Q: What does HSE06@PBE give for Sr2HfSnO6 (space group I4/m)?
A: The calculated energy gap is 5.57 eV.

Task: estimate the DFT (PBE) result for ordered Hf<sub>0.5</sub>Ti<sub>0.5</sub>Si (space group P2<sub>1</sub>/m) (-1% uniaxial strain along [010]).
Answer: calculated energy gap 0.00 eV